{"compound": "CaMgAu₂Sn", "space_group": "I4̄m2, #119", "method": "HISS", "density of states within about 0.2 eV of the Fermi level [states/eV per atom]": 0.451}
{"compound": "Ag₂MgGeTe₄", "space_group": "I4̄2m, #121", "system": "at the lattice parameters of K₂MgGeTe₄", "method": "SCAN", "density of states within about 0.2 eV of the Fermi level [states/eV per atom]": 0.057}
{"compound": "MgCu₄Tl", "space_group": "F4̄3m, #216", "method": "rVV10", "density of states within about 0.2 eV of the Fermi level [states/eV per atom]": 0.452}
{"compound": "BaCu4As2", "space_group": "Cmmm", "system": "at 15 GPa", "method": "LDA", "density of states within about 0.2 eV of the Fermi level [states/eV per atom]": 0.339}
{"compound": "Ag₃Sb", "space_group": "Pmmn, #59", "system": "(010) plane strained biaxially by +1.5%", "method": "HSE06", "density of states within about 0.2 eV of the Fermi level [states/eV per atom]": 0.141, "energy relative to the unstrained cell [meV/atom]": 2.917, "mean in-plane stress, positive in tension [GPa]": 1.462}
{"compound": "Ni₃Sn", "space_group": "P6₃/mmc, #194", "system": "+2.4% [11̄00] uniaxial strain, lateral dimensions fixed", "method": "LDA", "density of states within about 0.2 eV of the Fermi level [states/eV per atom]": 0.637}
{"compound": "Ti₂RuAl₃", "space_group": "P3m1, #156", "method": "rSCAN", "density of states within about 0.2 eV of the Fermi level [states/eV per atom]": 0.877}
{"compound": "Zn₅SSe₂Te₂", "space_group": "R3m, #160", "method": "OFR2", "density of states within about 0.2 eV of the Fermi level [states/eV per atom]": 0.242}
{"compound": "YTi₂Mn₃", "space_group": "P4/mmm, #123", "system": "at the lattice parameters of YTi₂Ru₃", "method": "mBEEF", "remark": "doubtful", "density of states within about 0.2 eV of the Fermi level [states/eV per atom]": 1.081, "spin polarisation near the Fermi level [%]": -40.26, "largest spin moment on one atom [μB]": 3.311}
{"compound": "ZrTiC₂", "space_group": "P3̄m1, #164", "system": "at the lattice parameters of ZrTiN₂", "method": "r²SCAN+D3(BJ)", "density of states within about 0.2 eV of the Fermi level [states/eV per atom]": 0.144}
{"compound": "In₃GaP₂Sb₂", "space_group": "C2/m, #12", "system": "at the lattice parameters of In₃GaAs₂Sb₂", "method": "HSE06", "density of states within about 0.2 eV of the Fermi level [states/eV per atom]": 0.373}
{"compound": "AlB₃N₃P", "space_group": "R3m, #160", "method": "LAK", "density of states within about 0.2 eV of the Fermi level [states/eV per atom]": 0.055}
{"compound": "Rh3In", "space_group": "Pm-3m", "method": "vdW-DF", "density of states within about 0.2 eV of the Fermi level [states/eV per atom]": 1.303, "mean Fermi velocity [10⁵ m/s]": 2.741}
{"compound": "TaZr₂S₅Se", "space_group": "P3m1, #156", "method": "HSE06+D3(BJ)", "density of states within about 0.2 eV of the Fermi level [states/eV per atom]": 0.249}
{"compound": "In3Al2Bi2", "space_group": "C2/m", "method": "LDA", "density of states within about 0.2 eV of the Fermi level [states/eV per atom]": 0.421}
{"compound": "LaSr₂Ca₃", "space_group": "P4/mmm, #123", "method": "MS-PBEl", "density of states within about 0.2 eV of the Fermi level [states/eV per atom]": 1.349}